* Mg3 S1 Se2 [Pm]: r2SCAN+rVV10 (remark: doubtful: it includes the strain energy of another functional's geometry) energy relative to the composition-weighted average of MgSe and MgS in their R3m forms 6.172 meV per atom